First-principles data

O3PbZn (#155), R32 ordering, 57% unlike pairs
functional: DFT-r2SCAN
energy relative to the R3c ordering: 11.73 meV/atom